We ran r2SCAN-D4//PBE0-D3(BJ) on the gas-phase reaction Hf(NMe2)(OMe)3 → Hf(OMe)3 + NMe2 (remark: not checked against measurements) and found that its bond dissociation enthalpy at 298 K is 346.4 kJ/mol. We ran r2SCAN with semicore states on an O atom (bonded to 1 Ga and 3 Zn at 1.86 to 2.08 Å) in amorphous In-Ga-Zn-O (In:Ga:Zn = 2:1:3) (defect-free, quenched sample 1) (remark: such values missed their lab check; a learned potential made the glass) and found that its quadrupole coupling C_Q of ¹⁷O is 2.52 MHz. When the etch step *CuCl + *Cl → CuCl2(g) (the Cu is an adatom, and takes Cl from the terrace) on Cu(111) with 4.6 Cl per nm² on its terrace (0.88 nm² cell) is calculated with r2SCAN+rVV10 (remark: not checked against measurements), the activation barrier is 0.11 eV and the reverse barrier (from the adsorbed products) is 0.43 eV. We ran hybrid DFT (HSE06) on a vacant O site near the interface of the Hf$_{0.5}$Zr$_{0.5}$O$_2$/SiO$_2$ stack on the (001) face of Si (4.7 Å into the amorphous Hf0.5Zr0.5O2 from interface 3, the second interface of SiO2 with Hf0.5Zr0.5O2, at a site bonded to 2 Hf + 1 Zr) (remark: one site in one model; a metastable level; the glass itself may hold the carrier; includes a wider rearrangement of the stack; not converged with the cell's size; this method missed its lab check) and found that its transition level above valence band of Si (+1/0) is 0.63 eV, its transition level below conduction band of Si (+1/0) is 0.50 eV, its transition level above valence band of amorphous Hf0.5Zr0.5O2 (+1/0) is 3.85 eV, its transition level below conduction band of amorphous Hf0.5Zr0.5O2 (+1/0) is 1.46 eV, its transition level above valence band of amorphous SiO2 (+1/0) is 4.49 eV and its transition level below conduction band of amorphous SiO2 (+1/0) is 2.99 eV. When the dissociation of Mg(CF$_3$)Cl⁻ into Mg(CF$_3$)⁻ and Cl in the gas phase is calculated with ωB97M-V//ωB97X-D3(BJ) (remark: not checked against measurements), the dissociation energy at 0 K is 4.29 eV. We ran ωB97X-D3(BJ) on gaseous SiF(NMe2)2 (name: bis(dimethylamido)fluorosilicon) and found that its Hirshfeld charge on the Si atom is 0.36 e, its Hirshfeld charge on the F atom is -0.22 e, its least positive Hirshfeld charge on one dimethylamido ligand is -0.08 e, its most positive Hirshfeld charge on one dimethylamido ligand is -0.06 e, its Hirshfeld spin population on the Si atom is 0.69 and its Hirshfeld spin population on the F atom is 0.06. We ran DLPNO-CCSD(T)/CBS//B3LYP-D4 plus ωB97M-V/SMD solvation with no outer waters on the aqueous equilibrium [Sn(OH)4(H2O)2] + C3H4O4 ⇌ [Sn(C3H2O4)(OH)2(H2O)2] + 2 H2O (ligand, in any protonation state: malonate) (remark: not checked against measurements, and ωB97M-V/SMD's mean absolute error on binding constants is 8.1 log units) and found that its log10 of the equilibrium constant at 25 °C is 6.3. When an O atom (of a hydroxyl; neighbours Ga at 1.92 Å (which has 4 O), In at 2.15 Å (5 O); H at 0.973 Å; 0.97 Å from the defect) at interstitial H (charge +1; as a hydroxyl; nearest metals Ga at 2.6 Å, In at 2.8 Å, Ga at 2.9 Å, Zn at 3.0 Å and Zn at 3.4 Å) in a-InGaZnO$_4$ (low density, 4.75 g/cc) is calculated with r2SCAN with half a core hole (remark: such values missed their lab check; a learned potential made the glass), the shift of the onset of the O K-edge absorption (relative to the same atom without the defect) is 2.57 eV and the shift of the centroid of the O K-edge absorption (relative to the same atom without the defect) is 1.28 eV. When a C atom (in C6H16HfN2; bonded to 3 H and N; one of 2 alike) of the adsorbed product of the step O-H* + O-Hf(NEtMe)3* → (O)2Hf(NEtMe)2* + HNEtMe (earlier: Hf(NEtMe)4 binds at O-H and loses NEtMe as HNEtMe) on hydroxylated hexagonal La$_2$O$_3$(0001) surface at a coverage of 10.0 OH nm⁻² (coverage 0.83 per nm²) is calculated with HSE06 ΔSCF on r2SCAN+rVV10 geometries (remark: its lab check passed, but had no case like this; one of several forms of this termination; the surface is metastable, as it has a lower form; the product may have lower forms; a little less sure, as it converged slowly), the core-level C 1s binding energy (from the vacuum level of the adsorbate-free surface, calibrated to one measured line) is 289.09 eV. We ran harmonic transition-state theory on r2SCAN+rVV10//rev-vdW-DF2 on dissociation of adsorbed SiClI$_2$ into SiClI* and I* on Si-terminated NbSi$_2$(10-12) (remark: the same calculation in rev-vdW-DF2 missed its lab check on barriers) and found that its log10 of the forward rate constant in s⁻¹ (200 °C) is 11.8, its log10 of the forward rate constant in s⁻¹ (300 °C) is 12.0, its log10 of the forward rate constant in s⁻¹ (400 °C) is 12.0 and its log10 of the backward rate constant in s⁻¹ (300 °C, per site at unit coverages) is 6.2. When the reaction MoCl5 → MoCl4* + Cl* at a full inhibitor layer of trimethoxy(propyl)silane (bound by Si(nPr)(OMe)3 → SiC6H15O3* + ½ H2; 1.9 per nm²) on bare ruthenium(0001) (1.57 nm² cell) is calculated with optB88-vdW//r2SCAN+rVV10 (remark: not checked against measurements; the inhibitors move aside, over an unknown barrier), the reaction energy (from the separated reactants to the adsorbed products) is -3.71 eV. We ran DD-RSH-CAM on ruthenium at an interstitial site in bixbyite In$_2$O$_3$ [Ia-3] (remark: a lower state may be missing; a further charge may be stable; the carriers may be the host's own; a charge may not be stable; this method missed its lab check) and found that its highest stable charge is 5 e. When a neutral Co atom interacting with a neutral I atom in vacuum (lowest electronic state found, head-on collision, by centre-of-mass energy) is calculated with scalar-relativistic ωB97M-V (remark: not checked against measurements), the distance of closest approach (at 1 eV) is 1.846 Å, the distance of closest approach (at 3 eV) is 1.760 Å, the distance of closest approach (at 10 eV) is 1.590 Å, the distance of closest approach (at 30 eV) is 1.370 Å, the distance of closest approach (at 100 eV) is 1.098 Å and the distance of closest approach (at 300 eV) is 0.867 Å. We ran ωB97M-V//ωB97X-D3(BJ) on gaseous MnMe(CO)2 (name: dicarbonyl(methyl)manganese) and found that its ground-state spin multiplicity is 5. We ran r2SCAN+rVV10 on a shorted capacitor of wurtzite Al0.67Sc0.33N (0001) between Al-ended CoAl(001) electrodes (8 cation planes thick, ordered alloy with zigzag chains of the rarer cation, CsCl-type CoAl strained to fit the film, abrupt single-domain model, at the interface that the polarization points toward) (remark: not checked against measurements) and found that its areal density of contacts from the film's Al to the electrode's Al is 4.8 per nm², its shortest length of contacts from the film's Al to the electrode's Al is 2.78 Å, its mean length of contacts from the film's Al to the electrode's Al is 2.80 Å, its areal density of contacts from the film's Sc to the electrode's Al is 6.0 per nm², its shortest length of contacts from the film's Sc to the electrode's Al is 3.00 Å and its mean length of contacts from the film's Sc to the electrode's Al is 3.19 Å. When gaseous B(CH2SiMe3)Cl2 (name: dichloro(trimethylsilylmethyl)borane) is calculated with r2SCAN-D4//ωB97X-D3(BJ) (remark: not checked against measurements; the ion is at best metastable), the adiabatic electron affinity is 0.16 eV and the anion vertical detachment energy is 1.25 eV. When the reaction Ru(tmm)(CO)3 → Ru(tmm)(CO)2* + CO (Ru(tmm)(CO)3 = tricarbonyl(trimethylenemethane)ruthenium) at a full inhibitor layer of 2,2,6,6-tetramethyl-3,5-heptanedione (enol) (bound by Hthd + NH2* → C11H19O2* + NH3; 1.7 per nm²) on amorphous Si$_3$N$_4$ with surface densities of 4.3 NH$_2$ and 4.3 NH per nm² (1.16 nm² cell, gas at 10 Pa) is calculated with transition-state theory on rev-vdW-DF2//r2SCAN+rVV10 (remark: not checked against measurements; from a constrained structure, not a true saddle; its edge-sharing tetrahedra may be unusually reactive; one patch of a glass that a learned potential made; the slab has a lower form; with estimated vibrations), the log10 of the rate constant of the reaction from the adsorbed state in s⁻¹ (250 °C) is -37.4. When the aqueous cleavage of the Si-N bond of Si(NH2)2F-NHSiH3 (a cluster model of silicon nitride) by acid hydrolysis with H3O⁺ (3 further explicit waters, etchant at 1 mol/L, associative path) is calculated with LC-ωPBE-D3(BJ)/SMD//B3LYP-D4 (remark: this method missed its lab check), the Gibbs energy of the fourth transition state relative to the separated reactants (Si-O forms, 25 °C) is -38.8 kJ/mol, the Gibbs energy of the fourth intermediate relative to the separated reactants (adduct, 25 °C) is -54.4 kJ/mol, the Gibbs energy of the fifth transition state relative to the separated reactants (3 H transfers, 25 °C) is -36.7 kJ/mol, the Gibbs energy of the fifth intermediate relative to the separated reactants (adduct, 25 °C) is -98.2 kJ/mol, the Gibbs energy of the sixth transition state relative to the separated reactants (Si-N breaks, 25 °C) is -66.7 kJ/mol and the Gibbs energy of the product complex relative to the separated reactants (25 °C) is -99.6 kJ/mol. We ran ωB97X-D3(BJ) on gaseous SiH2(NCMe) (name: (acetonitrile)dihydridosilicon) and found that its zero-point energy is 1.701 eV. We ran transition-state theory on r2SCAN+rVV10 on the reaction HfCp(NMe2)3 → C11H22HfN3* + H* (by C-H scission; HfCp(NMe2)3 = (cyclopentadienyl)tris(dimethylamido)hafnium) at a full inhibitor layer of HCOOH (bound by HCOOH → CHO2* + ½ H2; 7.4 per nm²) on bare W(110) (1.48 nm² cell, gas at 10 Pa) (remark: not checked against measurements; the inhibitors move aside, over an unknown barrier; with estimated vibrations) and found that its Arrhenius activation energy of the reaction from the adsorbed state (250 °C) is 1.28 eV, its log10 of the prefactor of the reaction from the adsorbed state in s⁻¹ (250 °C) is 13.1, its log10 of the rate constant of the reaction from the adsorbed state in s⁻¹ (250 °C) is 0.7, its log10 of the reverse rate constant in s⁻¹ (250 °C) is 6.9 and its log10 of the reaction probability per collision (250 °C) is -13.5. When a surface Hf atom (bonded to 6 O, and to Cl of the adsorbate; 0.9 Å below the adsorbate-free surface's top heavy atom) beside the adsorbed product of the step SiMe3Cl → SiMe3* + Cl* on bare m-HfO$_2$(-111) surface (coverage 0.76 per nm²) is calculated with HSE06 ΔSCF on r2SCAN+rVV10 geometries (remark: its lab check passed, but had no case like this; its calibration, in a metal, may not carry over; the product may have lower forms; less sure for a transition metal in a compound), the core-level Hf 4f7/2 binding energy (from the vacuum level of the adsorbate-free surface, calibrated to one measured line) is 21.73 eV. When indium-doped wurtzite AlN, 8.33% of cation sites, column-ordered along the c direction (stress-free, Al44In4N48 cell) is calculated with DFT (PBEsol), the longitudinal sound speed along c at open circuit is 10.03 km/s. When a Si dangling bond back-bonded to three N atoms near the interface of Si$_3$N$_4$ on the polar faces of GaN (1.0 Å into the amorphous Si3N4 from interface 2, the N face, (000-1), of GaN against Si3N4, total charge 0, reaction: Si• + H2O → Si-OH + H) is calculated with RPBE (remark: one path at one site in one model; the released atom ends up bonded, not free; no saddle lies above both ends; not checked against measurements), the forward barrier is 0.00 eV. When Ag$_{16}$Ca$_6$N [Im-3m] (r2SCAN structure) is calculated with PBEsol + Boltzmann transport with a constant mean free path (remark: not checked against measurements), the transverse orbital magnetoresistance Δρ/ρ (averaged over three axes, with field times mean free path at 100 T nm) is 9.4 %, the transverse orbital magnetoresistance Δρ/ρ (averaged over three axes, with field times mean free path at 1000 T nm) is 130 %, the longitudinal orbital magnetoresistance Δρ/ρ (averaged over three axes, with field times mean free path at 100 T nm) is 6.5 % and the longitudinal orbital magnetoresistance Δρ/ρ (averaged over three axes, with field times mean free path at 1000 T nm) is 60 %. We ran DFT (r2SCAN) on a substitutional nitrogen impurity (N_O) in amorphous In-Ga-Zn-O of composition In:Ga:Zn = 3:2:1 (at an O site originally bonded to Ga at 1.89 Å, Zn at 1.94 Å, In at 2.18 Å, In at 2.49 Å) (remark: a learned potential made the glass; not checked against measurements, and a related check on crystals missed; a single hole may be bound too weakly; one site in one model) and found that its effective correlation energy U is 0.17 eV. We ran HISS on a silicon-site vacancy in N$_2$OSi$_2$ [Cmc2$_1$] (net spin 0 μB at charge -2 and 1 μB at charge -3, in a metastable form at charge -3) (remark: a lower electronic state was found; other motions may carry the capture; the carrier changes its orbital on the way; one vibration describes it poorly; such barriers missed their lab check, and real ones can be far lower) and found that its Marcus capture barrier (hole capture at charge -3) is 0.07 eV. When *NH$_3$ → *NH$_2$ + *H on CO*-precovered Mo(110), 12.5 CO* nm⁻² (1.12 nm² cell) is calculated with harmonic transition-state theory on rev-vdW-DF2 (remark: this method missed its lab check on clean surfaces' barriers; any barrier to entering the layer is left out), the log10 of the reaction probability per collision from the gas (300 °C, if the layer doesn't block it) is -4.3. When a surface O atom (bonded to 3 Y, and to Hf of the adsorbate; 0.5 Å below the adsorbate-free surface's top heavy atom) beside the adsorbed product of the step O-H* + HfCl4 → O-HfCl3* + HCl on hydroxylated (111)-oriented slab of bixbyite Y$_2$O$_3$ with 3.1 bridged OH groups per nm² (coverage 0.52 per nm²) is calculated with PBEsol ΔSCF on r2SCAN+rVV10 geometries (remark: its lab check passed, but had no case like this; the product may have lower forms), the core-level O 1s binding energy (from the vacuum level of the adsorbate-free surface, calibrated to one measured line) is 534.25 eV and the core-level O 1s binding-energy shift (relative to the substrate's own line) is 1.10 eV. We ran DFT (r2SCAN) on an O atom (bonded to 3 In and 1 Zn; 3.78 Å from the defect) at an O vacancy (charge 0; the missing O was bonded to 3 In and 1 Zn; nearest metals Zn at 1.6 Å, In at 1.9 Å, In at 2.5 Å, In at 2.9 Å and In at 3.1 Å) in amorphous In-Ga-Zn-O (In:Ga:Zn = 3:1:2) (remark: such values missed their lab check; a learned potential made the glass; it may ionize in a larger cell) and found that its quadrupole coupling C_Q of ¹⁷O is 1.37 MHz and its field-gradient asymmetry η is 0.56. When a Zn atom (neighbours O at 1.90, 1.93 and 2.08 Å; H at 1.68 Å; nearest metal Ga at 3.05 Å; 1.68 Å from the defect) at an O vacancy holding one H (charge -1; as H on metal; the missing O was bonded to 2 Ga and 2 Zn; nearest metals Ga at 1.3 Å, Zn at 1.8 Å, Zn at 2.0 Å, Zn at 3.1 Å and Ga at 3.6 Å) in amorphous In-Ga-Zn-O (In:Ga:Zn = 1:3:6) is calculated with DFT (r2SCAN) (remark: not checked against measurements; a learned potential made the glass; metals trap two of the electrons, and in HSE06 such forms are almost never as stable as charge +1; includes a lasting rearrangement of the glass; without the cell's charged background, about 0.2 eV higher per unit of positive charge; with the core hole its sign may differ), the initial-state Zn 1s binding-energy shift (relative to its element's mean in the defect-free film) is 0.02 eV and the initial-state Zn 1s binding-energy shift (relative to the same atom without the defect) is 0.34 eV. When the O atom (of those within 4 Å) whose 1s level changes most at interstitial H (charge -1) in amorphous In-Ga-Zn oxide (In:Ga:Zn = 1:1:2) is calculated with LAK on r2SCAN geometries (remark: such values missed their lab check; a learned potential made the glass; some sites include a lasting rearrangement of the glass; most sites probably have a lower form), the size of the quadrupole coupling C_Q of ¹⁷O (mean over 21 sites) is 2.82 MHz, the size of the quadrupole coupling C_Q of ¹⁷O (lowest of 21 sites) is 1.09 MHz, the size of the quadrupole coupling C_Q of ¹⁷O (highest of 21 sites) is 4.57 MHz, the scatter (1σ) of the size of the quadrupole coupling C_Q of ¹⁷O (over 21 sites) is 0.86 MHz, the size of the quadrupole coupling C_Q of ¹⁷O (mean over the 5 sites where it's bonded to 2 In and 2 Zn) is 2.44 MHz and the size of the quadrupole coupling C_Q of ¹⁷O (mean over the 4 sites where it's bonded to 1 In, 1 Ga and 2 Zn) is 2.83 MHz. We ran transition-state theory on ωB97M-V//r2SCAN+rVV10 on the reaction O-H* + SiMe3Cl → O-SiMe2Cl* + CH4 (first ligand exchange) on amorphous SiO2 with 4.1 OH per nm² (1.45 nm² cell) (remark: r2SCAN+rVV10 missed its lab check on barriers; one patch of a glass that a learned potential made) and found that its log10 of the rate of crossing the barrier in s⁻¹ (from the gas at 1 Torr, per free site, 100 °C) is -16.9, its log10 of the rate of crossing the barrier in s⁻¹ (from the gas at 1 Torr, per free site, 200 °C) is -13.2, its log10 of the rate of crossing the barrier in s⁻¹ (from the gas at 1 Torr, per free site, 300 °C) is -10.9, its log10 of the rate of crossing the barrier in s⁻¹ (from the gas at 1 Torr, per free site, 400 °C) is -9.2, its log10 of the rate constant of crossing the barrier in s⁻¹ (from the adsorbed state, 100 °C) is -16.5 and its log10 of the rate constant of crossing the barrier in s⁻¹ (from the adsorbed state, 200 °C) is -10.6.